DFT results

Calculations on Ni2AuIn (space group P4/mmm) with DFT-r2SCAN yield an elastic constant C13 of 141.2 GPa, an elastic constant C33 of 201.4 GPa, an elastic constant C44 of 93.35 GPa, a Hill-averaged Poisson ratio of 0.327, an isotropic aggregate V_P of 4.497 km/s and a polycrystalline shear wave velocity of 2.280 km/s.
Calculations on rhombohedral InZnPSe (space group R3m, No. 160) with DFT-r2SCAN yield an elastic constant C13 of 37.08 GPa, an elastic constant C33 of 123.7 GPa, an elastic constant C44 of 26.54 GPa, a Hill-averaged Poisson ratio of 0.295, an isotropic aggregate V_P of 4.655 km/s and a polycrystalline shear wave velocity of 2.509 km/s.